Rb4CuCdSnSb (Pmma), temperature: 300 by r²SCAN -> highest principal lattice thermal conductivity (LTC) at 300 K from an r2SCAN phonon BTE calculation 0.42 W/mK, isotope-pure κph at T = 300 K, averaged over directions (BTE, r2SCAN) 0.38 W/mK, four-phonon contribution to the total scattering rate of heat-carrying phonons at 300 K (BTE, r2SCAN) 17.4 %, Λ at κ_cum/κL = 0.5 (r2SCAN phonon BTE, 300 K) 5.8 nm, r2SCAN-BTE κl ∥ a at 300 K 0.42 W/mK, lattice thermal cond. κ_latt ∥ b (T = 300 K, r2SCAN, Boltzmann eq.) 0.40 W/mK
ScCsBr4 (P21/c, no. 14), temperature: 300 by r²SCAN -> highest principal lattice thermal conductivity (LTC) at 300 K from an r2SCAN phonon BTE calculation 0.44 W/mK, isotope-pure κph at T = 300 K, averaged over directions (BTE, r2SCAN) 0.28 W/mK, four-phonon contribution to the total scattering rate of heat-carrying phonons at 300 K (BTE, r2SCAN) 21.3 %, Λ at κ_cum/κL = 0.5 (r2SCAN phonon BTE, 300 K) 2.4 nm, r2SCAN-BTE κl ∥ a at 300 K 0.21 W/mK, lattice thermal cond. κ_latt ∥ b (T = 300 K, r2SCAN, Boltzmann eq.) 0.44 W/mK
chalcopyrite CuBSe2 (I-42d, no. 122), temperature: 300 by r²SCAN -> highest principal lattice thermal conductivity (LTC) at 300 K from an r2SCAN phonon BTE calculation 7.91 W/mK, isotope-pure κph at T = 300 K, averaged over directions (BTE, r2SCAN) 7.50 W/mK, four-phonon contribution to the total scattering rate of heat-carrying phonons at 300 K (BTE, r2SCAN) 6.7 %, Λ at κ_cum/κL = 0.5 (r2SCAN phonon BTE, 300 K) 101.9 nm, r2SCAN-BTE κl ∥ a at 300 K 6.90 W/mK, lattice thermal cond. κ_latt ∥ b (T = 300 K, r2SCAN, Boltzmann eq.) 6.90 W/mK
GaSbTe (Pnma, no. 62), temperature: 300 by r²SCAN -> highest principal lattice thermal conductivity (LTC) at 300 K from an r2SCAN phonon BTE calculation 9.58 W/mK, isotope-pure κph at T = 300 K, averaged over directions (BTE, r2SCAN) 5.26 W/mK, four-phonon contribution to the total scattering rate of heat-carrying phonons at 300 K (BTE, r2SCAN) 8.5 %, Λ at κ_cum/κL = 0.5 (r2SCAN phonon BTE, 300 K) 50.7 nm, r2SCAN-BTE κl ∥ a at 300 K 3.79 W/mK, lattice thermal cond. κ_latt ∥ b (T = 300 K, r2SCAN, Boltzmann eq.) 9.58 W/mK